According to r2SCAN+rVV10, ZnAl2TaS6 [R-3m] has a volume of 19.8 Å³/atom.
At the r2SCANh level, Li2Mo4O4(OH)N3 [C2/m] shows a volume of 9.6 Å³/atom.
At the DFT (r2SCAN) level, Nb5N4 [I4/mmm] shows a volume of 12.2 Å³/atom.
According to DFT (r2SCAN), Ba3Zn2O5 [P4/mmm] has a volume of 17.1 Å³/atom.
According to DFT (r2SCAN), RbCuMnSe2 [I-4m2] has a volume of 24.0 Å³/atom.
According to r2SCAN+U, CuFeCrO3 [P-1] has a volume of 11.2 Å³/atom.
At the DFT (r2SCAN) level, Mn2Si3O8 [P222_1] shows a volume of 13.8 Å³/atom.
At the r2SCAN+rVV10 level, Pd2S [Pbam] shows a volume of 16.4 Å³/atom.
According to DFT (r2SCAN), Mn3SiC [Cmcm] has a volume of 10.9 Å³/atom.
According to r2SCAN+rVV10, BaBiS2F [Pmn2_1] has a volume of 25.0 Å³/atom.
At the DFT (r2SCAN) level, PrAuSbAs [P4/nmm] shows a volume of 23.9 Å³/atom.
According to hybrid DFT (HSE06), SrCuZnF7 [P21/c] has a volume of 12.8 Å³/atom.